Simulation summary

At the RPBE + transition-state theory with r²SCAN vibrations level, the Si vacancy on the Rh/Si-terminated (010) surface of MnP-type RhSi (ideal truncation of the bulk crystal) (remark: the same calculation in r2SCAN missed its lab check on pure metals' adatoms; a lower path may exist) shows a log10 of the surface-defect hopping diffusivity in cm²/s at 300 °C, transverse to [100] of -12.1, a log10 of the mass-transfer surface diffusivity δs·Ds in cm^3/s across [100] at 100 °C, stoichiometric composition of -34.5, a log10 of the mass-transfer surface diffusivity δs·Ds in cm^3/s across [100] at 300 °C, stoichiometric composition of -25.5 and a log10 of the mass-transfer surface diffusivity δs·Ds in cm^3/s across [100] at 400 °C, stoichiometric composition of -23.0. According to r²SCAN + transition-state theory with r²SCAN vibrations, an adsorbed Si atom on the Pt termination of I4/mmm Pt2Si(101) (most stable termination, unreconstructed) (remark: this method missed its lab check on pure metals' adatoms; this ideal face wouldn't be stable in equilibrium) has a log10 of the surface-defect hopping diffusivity in cm²/s at 300 °C, transverse to [010] of -5.9, a log10 of the mass-transfer surface diffusivity δs·Ds in cm^3/s across [010] at 100 °C, stoichiometric composition of -29.2, a log10 of the mass-transfer surface diffusivity δs·Ds in cm^3/s across [010] at 300 °C, stoichiometric composition of -22.6 and a log10 of the mass-transfer surface diffusivity δs·Ds in cm^3/s across [010] at 400 °C, stoichiometric composition of -20.7. At the PBEsol + transition-state theory with r²SCAN vibrations level, a vacancy on the Au sublattice (V_Au) in monoclinic AuAl (space group P21/m) (unit cell angle β = 92°) (remark: the same calculation in r2SCAN missed its lab check on diffusion in compounds; a lower path may exist; the path runs obliquely to this direction) shows a log D_defect (D in cm²/s, base 10) at 300 °C across (100) of -12.7. According to PBEsol + transition-state theory with r²SCAN vibrations, interstitial Al in CuAl (space group C2/m) (cell with β = 125°) (remark: the same calculation in r2SCAN missed its lab check on diffusion in compounds; its lowest form is Al on Cu's site plus Cu interstitial) has a base-10 logarithm of the c-axis defect diffusivity in cm²/s at 300 °C of -10.7. According to RPBE + transition-state theory with r²SCAN vibrations, a vacancy on the La sublattice (V_La) in tetragonal LaSi2 (space group I41/amd) (remark: the same calculation in r2SCAN missed its lab check on diffusion in compounds; a lower path may exist) has a log10 D_defect (cm²/s) at 300 °C, in-plane (⊥ c) of -26.8. At the RPBE + transition-state theory with r²SCAN vibrations level, the Ti adatom on Al-terminated Cmmm Al2Ti(001) (unreconstructed, most stable termination, a < b) (remark: the same calculation in r2SCAN missed its lab check on pure metals' adatoms; its lowest form is Ti on Al's site plus Al adatom; uses lower magnetic states in which it wasn't relaxed; this ideal face wouldn't be stable in equilibrium) shows a log10 of the surface-defect hopping diffusivity in cm²/s at 300 °C, transverse to [100] of -15.6, a log10 of the mass-transfer surface diffusivity δs·Ds in cm^3/s across [100] at 100 °C, stoichiometric composition of -41.3, a log10 of the mass-transfer surface diffusivity δs·Ds in cm^3/s across [100] at 300 °C, stoichiometric composition of -29.9 and a log10 of the mass-transfer surface diffusivity δs·Ds in cm^3/s across [100] at 400 °C, stoichiometric composition of -26.7. According to PBEsol + transition-state theory with r²SCAN vibrations, a vacancy on the Zr sublattice (V_Zr) in cubic Al3Zr (space group Pm-3m) (remark: the same calculation in r2SCAN missed its lab check on diffusion in compounds) has a log10 of the defect diffusion coefficient in cm²/s at 300 °C of -29.3. At the r²SCAN + transition-state theory with r²SCAN vibrations level, a Si interstitial (Si_i) in tetragonal Mo5Si3 (space group I4/mcm) (remark: this method missed its lab check on diffusion in compounds) shows a base-10 logarithm of the c-axis defect diffusivity in cm²/s at 300 °C of -5.2. At the RPBE + transition-state theory with r²SCAN vibrations level, Pd–vacancy pair on the Al sublattice in cubic PdAl (space group P213) (remark: the same calculation in r2SCAN missed its lab check on diffusion in compounds) shows a log10 of the defect diffusion coefficient in cm²/s at 300 °C of -11.3. According to r²SCAN + transition-state theory with r²SCAN vibrations, the hafnium vacancy on the (001)-oriented surface of C49-structured HfSi2 with both Hf and Si in the terminating layer (ideal truncation of the bulk crystal) (remark: this method missed its lab check on pure metals' adatoms; its lowest form is Si vacancy plus Si on Hf's site; a lower path may exist; this ideal face wouldn't be stable in equilibrium) has a lg D_defect (D in cm²/s, 300 °C, along [100]) of -20.5, a decimal logarithm of the thickness-weighted surface mass diffusivity δD in cm³/s at 100 °C, [100] direction, in the stoichiometric crystal of -44.7, a decimal logarithm of the thickness-weighted surface mass diffusivity δD in cm³/s at 300 °C, [100] direction, in the stoichiometric crystal of -31.8 and a decimal logarithm of the thickness-weighted surface mass diffusivity δD in cm³/s at 400 °C, [100] direction, in the stoichiometric crystal of -28.2. According to r²SCAN + transition-state theory with r²SCAN vibrations, the Al vacancy on the Al/Sc-terminated (111) surface of L1_2 Al3Sc (ideal truncation of the bulk crystal) (remark: this method missed its lab check on pure metals' adatoms) has a log10 of the defect diffusion coefficient in cm²/s at 300 °C of -12.6, a lg(δD) for surface mass transport, δD in cm³/s, T = 100 °C, stoichiometric crystal of -40.3, a lg(δD) for surface mass transport, δD in cm³/s, T = 300 °C, stoichiometric crystal of -29.3 and a lg(δD) for surface mass transport, δD in cm³/s, T = 400 °C, stoichiometric crystal of -26.3. According to RPBE + transition-state theory with r²SCAN vibrations, an adatom of titanium on the C54 TiSi2(111) surface that ends in a plane of silicon (ideal cut, with a the shortest axis and c the longest) (remark: the same calculation in r2SCAN missed its lab check on pure metals' adatoms; a lower path may exist; uses lower magnetic states in which it wasn't relaxed; another, rearranged cut of this plane is lower; the path runs obliquely to this direction) has a lg D_defect (D in cm²/s, 300 °C, along [-110]) of -15.5, a decimal logarithm of the thickness-weighted surface mass diffusivity δD in cm³/s at 100 °C, [-110] direction, in the stoichiometric crystal of -47.6, a decimal logarithm of the thickness-weighted surface mass diffusivity δD in cm³/s at 300 °C, [-110] direction, in the stoichiometric crystal of -34.5 and a decimal logarithm of the thickness-weighted surface mass diffusivity δD in cm³/s at 400 °C, [-110] direction, in the stoichiometric crystal of -30.8. According to RPBE + transition-state theory with r²SCAN vibrations, Ni–vacancy pair on the Al sublattice in orthorhombic Al3Ni (space group Pnma) (remark: the same calculation in r2SCAN missed its lab check on diffusion in compounds; its lowest form is Ni vacancy plus 2 × Ni on Al's site; a lower path may exist) has a log10(D_defect,a / cm² s⁻¹) at 300 °C of -10.2. At the PBEsol + transition-state theory with r²SCAN vibrations level, the Si vacancy on the Ru/Si-terminated (211) surface of CsCl-type RuSi (ideal truncation of the bulk crystal) (remark: the same calculation in r2SCAN missed its lab check on pure metals' adatoms; this ideal face wouldn't be stable in equilibrium) shows a log10 of the surface-defect hopping diffusivity in cm²/s at 300 °C, transverse to [01-1] of -22.9, a log10 of the mass-transfer surface diffusivity δs·Ds in cm^3/s across [01-1] at 100 °C, stoichiometric composition of -69.4, a log10 of the mass-transfer surface diffusivity δs·Ds in cm^3/s across [01-1] at 300 °C, stoichiometric composition of -48.4 and a log10 of the mass-transfer surface diffusivity δs·Ds in cm^3/s across [01-1] at 400 °C, stoichiometric composition of -42.6. At the RPBE + transition-state theory with r²SCAN vibrations level, Os–Al vacancy pair in tetragonal Os2Al3 (space group I4/mmm) (remark: the same calculation in r2SCAN missed its lab check on diffusion in compounds; a lower path may exist; uses lower magnetic states in which it wasn't relaxed; an unusually small prefactor, for which the harmonic approximation is untested) shows a log10 D_defect (cm²/s) at 300 °C, in-plane (⊥ c) of -16.1. At the RPBE + transition-state theory with r²SCAN vibrations level, the Pt adatom on Al-terminated fluorite PtAl2(111) (most stable termination, unreconstructed) (remark: the same calculation in r2SCAN missed its lab check on pure metals' adatoms; a lower form of the defect may exist) shows a log10 of the defect diffusion coefficient in cm²/s at 300 °C of -14.2, a lg(δD) for surface mass transport, δD in cm³/s, T = 100 °C, stoichiometric crystal of -42.5, a lg(δD) for surface mass transport, δD in cm³/s, T = 300 °C, stoichiometric crystal of -30.8 and a lg(δD) for surface mass transport, δD in cm³/s, T = 400 °C, stoichiometric crystal of -27.6. According to RPBE + transition-state theory with r²SCAN vibrations, Ca–Si vacancy pair in orthorhombic CaSi (space group Cmcm) (remark: the same calculation in r2SCAN missed its lab check on diffusion in compounds; a lower path may exist; uses lower magnetic states in which it wasn't relaxed) has a log10(D_defect,a / cm² s⁻¹) at 300 °C of -18.5. At the r²SCAN + transition-state theory with r²SCAN vibrations level, the vacancy left by removing one Ir atom from the Ir/Si-terminated (010) surface of MnP-type IrSi (ideal truncation of the bulk crystal) (remark: this method missed its lab check on pure metals' adatoms; the perfect crystal would probably distort at 0 K; a lower path may exist; this ideal face wouldn't be stable in equilibrium; the crystal distorts easily, so it may depend on the cell) shows a lg D_defect (D in cm²/s, 300 °C, along [100]) of -12.3. According to r²SCAN + transition-state theory with r²SCAN vibrations, a Si interstitial (Si_i) in cubic Ni3Si (space group Pm-3m) (remark: this method missed its lab check on diffusion in compounds; its lowest form is Si on Ni's site plus Ni interstitial; uses lower magnetic states in which it wasn't relaxed) has a log10 of the defect diffusion coefficient in cm²/s at 300 °C of -6.8. According to PBEsol + transition-state theory with r²SCAN vibrations, the Al adatom on Al-terminated L12 Al3Lu(110) (most stable termination, unreconstructed) (remark: the same calculation in r2SCAN missed its lab check on pure metals' adatoms; this ideal face wouldn't be stable in equilibrium) has a lg D_defect (D in cm²/s, 300 °C, along [001]) of -9.7. At the RPBE + transition-state theory with r²SCAN vibrations level, a vacancy on the Nb sublattice (V_Nb) in tetragonal Al3Nb (space group I4/mmm) (D0₂₂ phase) (remark: the same calculation in r2SCAN missed its lab check on diffusion in compounds; a lower path may exist) shows a log10 D_defect (cm²/s) at 300 °C, in-plane (⊥ c) of -36.6. At the PBEsol + transition-state theory with r²SCAN vibrations level, Al–vacancy pair on the Cu sublattice in orthorhombic Cu3Al (space group Pmmn) (with lattice parameters ordered a < b) (remark: the same calculation in r2SCAN missed its lab check on diffusion in compounds; a lower path may exist) shows a log10 of the defect diffusion coefficient along the b axis in cm²/s at 300 °C of -9.8. According to r²SCAN + transition-state theory with r²SCAN vibrations, Lu-Si divacancy in LuSi (space group Cmcm) (remark: this method missed its lab check on diffusion in compounds) has a base-10 logarithm of the c-axis defect diffusivity in cm²/s at 300 °C of -13.6. At the PBEsol + transition-state theory with r²SCAN vibrations level, the Al adatom on Al-terminated D513 Cu2Al3(0001) (ideal truncation of the bulk crystal) (remark: the same calculation in r2SCAN missed its lab check on pure metals' adatoms; another, rearranged cut of this plane is lower; this ideal face wouldn't be stable in equilibrium) shows a log10 of the defect diffusion coefficient in cm²/s at 300 °C of -8.6.